DFT results

r2SCAN shifted to the HSE06 gap predicts that BaSiB2Se6 (space group P1, no. 1) has a lowest photon energy with direct absorption coefficient α_dir ≥ 1 μm⁻¹ of 3.43 eV, a calculated absorption onset relative to the band gap of 0.31 eV, a lowest photon energy with direct absorption coefficient α_dir ≥ 10 μm⁻¹ of 3.65 eV, a direct optical absorption coefficient α at λ = 589 nm of 0.00 per μm and a theoretical maximum power conversion efficiency of a 0.5 μm thick solar cell from direct absorption of 1.6 %.
r2SCAN+rVV10 shifted to the HSE06 gap gives NaLiThBr6 (space group P-31c, no. 163) a lowest photon energy with direct absorption coefficient α_dir ≥ 1 μm⁻¹ of 5.41 eV, a calculated absorption onset relative to the band gap of 0.02 eV, a lowest photon energy with direct absorption coefficient α_dir ≥ 10 μm⁻¹ of 5.56 eV, a direct optical absorption coefficient α at λ = 589 nm of 0.00 per μm and a theoretical maximum power conversion efficiency of a 0.5 μm thick solar cell from direct absorption of 0.0 %.
r2SCAN+U shifted to the HSE06 gap gives SrNiF6 (space group R-3, no. 148) a lowest photon energy with direct absorption coefficient α_dir ≥ 1 μm⁻¹ of 4.59 eV, a calculated absorption onset relative to the band gap of 0.12 eV, a lowest photon energy with direct absorption coefficient α_dir ≥ 10 μm⁻¹ of 4.78 eV, a direct optical absorption coefficient α at λ = 589 nm of 0.00 per μm and a theoretical maximum power conversion efficiency of a 0.5 μm thick solar cell from direct absorption of 0.0 %.
r2SCAN+rVV10 shifted to the HSE06 gap predicts that C10H10N4 (space group P-1, no. 2) has a lowest photon energy with direct absorption coefficient α_dir ≥ 1 μm⁻¹ of 3.49 eV, a calculated absorption onset relative to the band gap of 0.08 eV, a lowest photon energy with direct absorption coefficient α_dir ≥ 10 μm⁻¹ of 3.74 eV, a direct optical absorption coefficient α at λ = 589 nm of 0.00 per μm and a theoretical maximum power conversion efficiency of a 0.5 μm thick solar cell from direct absorption of 1.3 %.
r2SCAN shifted to the HSE06 gap with spin–orbit coupling gives C10H10Cl4I2N2O2U (space group C2/m) a lowest photon energy with direct absorption coefficient α_dir ≥ 1 μm⁻¹ of 3.50 eV, a calculated absorption onset relative to the band gap of 0.14 eV, a lowest photon energy with direct absorption coefficient α_dir ≥ 10 μm⁻¹ of 4.36 eV, a direct optical absorption coefficient α at λ = 589 nm of 0.00 per μm and a theoretical maximum power conversion efficiency of a 0.5 μm thick solar cell from direct absorption of 1.0 %.
r2SCAN+U+rVV10 shifted to the HSE06 gap gives Fr3CoO3 (space group P2_1/m, no. 11) a lowest photon energy with direct absorption coefficient α_dir ≥ 1 μm⁻¹ of 3.32 eV, a calculated absorption onset relative to the band gap of 0.15 eV, a lowest photon energy with direct absorption coefficient α_dir ≥ 10 μm⁻¹ of 3.84 eV, a direct optical absorption coefficient α at λ = 589 nm of 0.00 per μm and a theoretical maximum power conversion efficiency of a 0.5 μm thick solar cell from direct absorption of 1.9 %.
r2SCAN+U shifted to the HSE06 gap predicts that KFe4(PO4)3 (space group P2_1/c, no. 14) has a lowest photon energy with direct absorption coefficient α_dir ≥ 1 μm⁻¹ of 3.78 eV, a calculated absorption onset relative to the band gap of 0.39 eV, a lowest photon energy with direct absorption coefficient α_dir ≥ 10 μm⁻¹ of 6.11 eV, a direct optical absorption coefficient α at λ = 589 nm of 0.00 per μm and a theoretical maximum power conversion efficiency of a 0.5 μm thick solar cell from direct absorption of 0.3 %.
r2SCAN shifted to the HSE06 gap predicts that Cs2EuF5 (space group C2/m, no. 12) has a lowest photon energy with direct absorption coefficient α_dir ≥ 1 μm⁻¹ of 5.13 eV, a calculated absorption onset relative to the band gap of 0.00 eV, a lowest photon energy with direct absorption coefficient α_dir ≥ 10 μm⁻¹ of 7.87 eV, a direct optical absorption coefficient α at λ = 589 nm of 0.00 per μm and a theoretical maximum power conversion efficiency of a 0.5 μm thick solar cell from direct absorption of 0.0 %.
r2SCAN shifted to the HSE06 gap predicts that ZnAl10O16 (space group R3m, no. 160) has a lowest photon energy with direct absorption coefficient α_dir ≥ 1 μm⁻¹ of 6.59 eV, a calculated absorption onset relative to the band gap of 0.18 eV, a lowest photon energy with direct absorption coefficient α_dir ≥ 10 μm⁻¹ of 7.85 eV, a direct optical absorption coefficient α at λ = 589 nm of 0.00 per μm and a theoretical maximum power conversion efficiency of a 0.5 μm thick solar cell from direct absorption of 0.0 %.
r2SCAN shifted to the HSE06 gap predicts that Cs2KRuOF5 (space group I4mm) has a lowest photon energy with direct absorption coefficient α_dir ≥ 1 μm⁻¹ of 3.77 eV, a calculated absorption onset relative to the band gap of 0.44 eV, a lowest photon energy with direct absorption coefficient α_dir ≥ 10 μm⁻¹ of 5.74 eV, a direct optical absorption coefficient α at λ = 589 nm of 0.00 per μm and a theoretical maximum power conversion efficiency of a 0.5 μm thick solar cell from direct absorption of 0.3 %.
r2SCAN+U shifted to the HSE06 gap predicts that Mn4OF6 (space group P6_3mc, no. 186) has a lowest photon energy with direct absorption coefficient α_dir ≥ 1 μm⁻¹ of 4.49 eV, a calculated absorption onset relative to the band gap of 0.50 eV, a lowest photon energy with direct absorption coefficient α_dir ≥ 10 μm⁻¹ of 6.25 eV, a direct optical absorption coefficient α at λ = 589 nm of 0.00 per μm and a theoretical maximum power conversion efficiency of a 0.5 μm thick solar cell from direct absorption of 0.0 %.
r2SCAN shifted to the HSE06 gap gives KEuPO4 (space group Pnma, no. 62) a lowest photon energy with direct absorption coefficient α_dir ≥ 1 μm⁻¹ of 4.12 eV, a calculated absorption onset relative to the band gap of 0.73 eV, a lowest photon energy with direct absorption coefficient α_dir ≥ 10 μm⁻¹ of 4.68 eV, a direct optical absorption coefficient α at λ = 589 nm of 0.00 per μm and a theoretical maximum power conversion efficiency of a 0.5 μm thick solar cell from direct absorption of 0.5 %.